Calculated properties

Crystal & Space group & Case & Method & Remark & Result \\
\hline
Sr2ScNbO6 & I4/m & - & AM05 & doubtful & CBM effective mass 0.76 m_0 \\
Mg4Se3Te & P3m1 & [1-100] axis strained by +1.6%, remaining dimensions unchanged & DFT-PBEsol & - & total (electronic + ionic) dielectric constant 7.8 \\
ScTeCl & - & ultrathin sheet & DFT (LDA) & without LO-TO splitting & ω_max(Γ) 454 cm^-1 \\
YLuTa2O8 & P2 & - & mBJ & - & CBM effective mass 2.60 m_0 \\